Simulation summary

Ru at the Σ13 (510)[001] symmetric tilt grain boundary in bcc Mo (one solute atom per 0.76 nm²) was studied in DFT-PBEsol (remark: the same calculation in r2SCAN missed its lab check), where its segregation energy at the preferred site with respect to the substitutional position in bulk Mo (negative = exothermic) equals -0.82 eV.